According to r2SCAN+rVV10 with HSE06 band edges, monolayer MoSeS stacked on monolayer In2Se3-oct (remark: this method failed a lab check: barrier for holes) has a VBO (bottom layer − the top layer) of -0.514 eV.

According to r2SCAN+rVV10, ScGe2(010) on CuMnAs(001) has a W_sep of 3.29 J m⁻², a shortest interatomic distance across the interface of 2.48 Å and a work function of the film minus that of the substrate of 0.46 eV.

At the r2SCAN+rVV10 with HSE06 band edges level, 1L-PtSe2 contacted by Hf(0001) (remark: this method failed a lab check: a barrier's change between two contacts, against spectra) shows an E_c − E_F at the interface of 1.248 eV and an E_F − E_v at the interface of 0.493 eV.

At the r2SCAN+rVV10 level, LaYO3(110) on 6H SiC(0001)B shows a W_sep of 2.48 J m⁻², a shortest interatomic distance across the interface of 1.61 Å and an interfacial dipole of -3.05 eV.

At the HSE06 + SOC level, In0.1875Ga0.8125As0.1875Sb0.8125/InAs, pseudomorphic on InAs(001) shows a CBO (second layer − the first layer) of -0.601 eV, a VBO (first layer − the second layer) of 0.538 eV, a theoretical band gap E_g of the first layer of 0.363 eV and a theoretical band gap E_g of the second layer of 0.300 eV.

At the r2SCAN+rVV10 level, 1L-GaS contacted by IrO2(110) shows an unrelaxed work of separation W_sep of 0.403 J m⁻², an interlayer spacing at the contact of 2.292 Å, a contact work function of 5.980 eV and a shift of the vacuum level caused by the 2D overlayer of -0.351 eV.

According to HSE06 + SOC, GeSn (Sn fraction 0.09375)/AlPSb (Sb fraction 0.375), pseudomorphic on Ge(110) (remark: this method failed a lab check: barrier for electrons) has a CBO (second layer − the first layer) of -0.088 eV.

At the r2SCAN+rVV10 with HSE06 band edges level, Pmn21 AgCu2PS4(110) on P3121 BaZnO2(0001) shows a VBO (film − the substrate) of 1.71 eV and a CBO (film − the substrate) of 0.23 eV.

At the r2SCAN with HSE06 band edges level, the Ti5Sn3/4H-SiC(0001) metal-semiconductor junction (remark: this method failed its lab check) shows an E_c − E_F at the interface of 0.89 eV and an E_F − E_v at the interface of 2.24 eV.

At the r2SCAN with HSE06 band edges level, a-Al2O3 covered by Cr3Zr (remark: a learned potential made the glass; doubtful) shows an E_F − E_v at the interface of 4.647 eV.

According to r2SCAN+rVV10 with HSE06 band edges, 1L-GaS contacted by Tl(0001) (remark: this method failed a lab check: a barrier's change between two contacts, against spectra) has an E_c − E_F at the interface of 0.314 eV and an E_F − E_v at the interface of 2.96 eV.

At the r2SCAN+rVV10 level, Ta3B2(100) on TbVO4(110) (remark: this method failed a lab check: work of separation) shows a W_sep of 2.11 J m⁻².

According to HSE06 hybrid DFT, Cu_i at the Ge/Si0.25Ge0.75(001) heterointerface (1.59×10¹⁴ atoms/cm²) (remark: another sort of site lies lower; the alloy is an ordered stand-in) has a bulk-to-interface segregation energy ΔE_seg (Si0.25Ge0.75 bulk reference) of 0.01 eV, a segregation energy from bulk Ge of -0.10 eV and an energy to move the impurity from the Si0.25Ge0.75 interior to the germanium interior of 0.11 eV.

At the r2SCAN+rVV10 level, I-43m Pd16S7(110) on F-43m BP(110) shows a shortest interatomic distance across the interface of 1.97 Å and an interfacial dipole of -0.62 eV.

At the r2SCAN with hybrid band edges level, a-Sc0.9Nd0.1O1.29N0.14 in contact with GaN (remark: a learned potential made the glass; this method failed a lab check: barrier for electrons; 4f levels left out) shows a CBO (insulator − the semiconductor) of 1.657 eV.

At the r2SCAN+rVV10 level, Pb(111) in contact with Mo2C(110) shows a W_sep of 2.24 J m⁻², a min(W_sep, 2γ_metal) of 0.93 J m⁻², a wetting angle of 0 degrees and a metal–substrate distance of 1.91 Å.

At the r2SCAN+rVV10 with HSE06 band edges level, monolayer MoTeSe stacked on monolayer MoTe2 (remark: this method failed a lab check: barrier for holes) shows a VBO (bottom layer − the top layer) of 0.617 eV.

According to r2SCAN meta-GGA, a-Al2O3 covered by largely disordered ZnZr, with 4.5 O/nm² at the interface (remark: a learned potential made the glass; this method failed its lab check) has an effective work function (EWF) of 3.803 eV.

According to r2SCAN+rVV10, Ca4As2O(001) on Mg3NF3(100) has a W_sep of 0.72 J m⁻², a shortest interatomic distance across the interface of 2.29 Å and an interfacial dipole of 1.11 eV.

According to r2SCAN with HSE06 band edges, the ZrGe2/InGaP2(110) metal-semiconductor junction (remark: this method failed a lab check: a barrier's change between two contacts on one III–V crystal; this method failed a lab check: a barrier's change between two nitrides or other such compounds on Si or Ge) has an E_c − E_F at the interface of 0.59 eV and an E_F − E_v at the interface of 1.14 eV.

According to r2SCAN+rVV10, MgGeP2(100) on TiO2(112) (I41/amd) has a W_sep of 0.96 J m⁻², a shortest interatomic distance across the interface of 1.95 Å and an interfacial dipole of -0.21 eV.

At the r2SCAN meta-GGA level, a-Al2O3 covered by Mo3Bi (remark: a learned potential made the glass) shows a Φ_m,vac (separated metal slab) of 4.087 eV and an unrelaxed work of separation of 0.303 J m⁻².

According to r2SCAN+rVV10, β-W(100) on hexagonal BN(0001) has a shortest interatomic distance across the interface of 2.66 Å and an interfacial dipole of 1.27 eV.

At the r2SCAN meta-GGA level, NbZn3 on InAlAs2(110) shows a specific interfacial energy of 0.87 J m⁻².